DFT results

compound  space group  theory  remark  ΔE relative to P3121 [meV per atom]
Se  Pm-3m  DFT (LDA)  doubtful  73.27
rutile TiO2  P42/mnm  GFN1-xTB (tight binding)  -  -120.0
low cristobalite (SiO2)  -  RPBE  doubtful: it includes the strain energy of another functional's geometry  -20.71
low-cristobalite AlPO4  C222_1  SevenNet-l3i5 (machine-learned potential)  -  -6.45
trigonal Te  P3_221  PET-MAD-S 1.6 (machine-learned potential)  doubtful: it includes the strain energy of another functional's geometry  -0.81